First-principles data

DFT-LDA run on Bi2I3Cl3 (space group C2) finished: density = 5.21 g cm⁻³
DFT (PBE) run on Ti5Nb2In2B10 (space group No. 187), NM calculation finished: formation energy = -0.84 eV per atom
HSE06 hybrid DFT run on CsAg2Sb (space group No. 141) finished: calculated lowest direct bandgap = 1.39 eV
r2SCAN+U+rVV10 run on SrCrO2 (space group No. 63) finished: density = 4.92 g cm⁻³, E_compound − E_competing phases = 72 meV atom⁻¹
r2SCAN meta-GGA run on BaCu2Cd(CN)6 (space group No. 12) finished: average volume per atom = 19.8 Å^3/atom
DFT (PBE) run on Sr4HgSn2 (space group No. 166) finished: calculated bandgap = 0.15 eV
r2SCAN+U run on Pd3V2F12 (space group No. 148) finished: E_compound − E_competing phases = 82 meV atom⁻¹
r2SCAN meta-GGA run on FeCoRhGa (space group No. 216) finished: magnetic moment per atom = 1.25 μB/atom
r2SCAN meta-GGA run on NiPtS2 (space group No. 84) finished: magnetic moment per atom = 0.00 μB/atom
r2SCAN meta-GGA run on HfTaC2 (space group No. 166) finished: average volume per atom = 11.7 Å^3/atom
r2SCAN meta-GGA run on Fe2Co4NiCu (space group No. 139) finished: average volume per atom = 11.2 Å^3/atom
r2SCAN meta-GGA run on HfNiP (space group No. 62) finished: magnetic moment per atom = 0.00 μB/atom
DFT (PBE) run on L21 Au2ZrIn finished: bulk elastic modulus = 125 GPa
r2SCAN meta-GGA run on ScMgAg (space group P4/nmm) finished: density = 4.79 g cm⁻³, E_compound − E_competing phases = 15 meV atom⁻¹, cohesive energy Ec = 3.04 eV per atom, density of states at the Fermi energy = 0.37 per eV per atom
PBE0 run on LaHCl2 (space group No. 194) finished: DFT-PBE0 energy gap Eg = 6.43 eV
r2SCAN+D4 run on Ge2HS4Cl (space group No. 1) finished: E_exf per unit area = 12.5 meV/Å^2
HSE06 hybrid DFT run on CaGeO3 (space group No. 148) finished: magnetic moment per atom = 0.00 μB/atom
HSE06 hybrid DFT run on KAg2PSe4 (space group No. 121) finished: calculated bandgap = 1.22 eV
rev-vdW-DF2 run on LiPbF3 (space group No. 148) finished: magnetic moment per atom = 0.00 μB/atom
r2SCAN meta-GGA run on CaYNi4 (space group No. 216) finished: formation energy = -0.24 eV per atom
r2SCAN+rVV10 run on Rb3Cu3Sb2 (space group R-3m), no spin finished: calculated bandgap = 1.46 eV
r2SCAN+rVV10 run on LaVOSe2 (space group C2/m) finished: calculated bandgap = 0.00 eV
r2SCAN+rVV10 run on TaICl3 (space group No. 71) finished: formation energy = -1.36 eV per atom
r2SCAN meta-GGA run on KNbSe3 (space group No. 4) finished: magnetic moment per atom = 0.00 μB/atom
r2SCAN meta-GGA run on Mn2TlAsTe (space group No. 63) finished: formation energy = -0.42 eV per atom
r2SCAN meta-GGA run on YCdPb (space group No. 186) finished: average volume per atom = 26.1 Å^3/atom
r2SCAN+U run on Zr2Mo2I5Cl9 (space group No. 1) finished: average volume per atom = 35.5 Å^3/atom
DFT (PBE) run on alpha-Hf(0001) surface finished: surface formation energy = 1.73 J/m^2
r2SCAN meta-GGA run on LiAlO2 (space group No. 66) finished: bulk elastic modulus = 171 GPa
HSE06 hybrid DFT run on TaTl3Po4 (space group I-43m) finished: calculated lowest direct bandgap = 1.68 eV
DFT (PBE) run on MoOs2Zn (space group Fm-3m), no spin finished: density = 15.43 g cm⁻³, cohesive energy Ec = 5.90 eV per atom, density of states at the Fermi energy = 0.27 per eV per atom
r2SCAN meta-GGA run on ScPdAl (space group No. 62) finished: shear modulus = 30.8 GPa, E = 85 GPa